Calculated properties

| Formula | Symmetry | Theory | Atomic volume [Å³/atom] |
|---|---|---|---|
| ordered In0.5Ga0.5N | I-42d, #122 | DFT (r2SCAN) | 13 |
| MgGaGeAs3 | Cc, #9 | r²SCAN+rVV10 | 24 |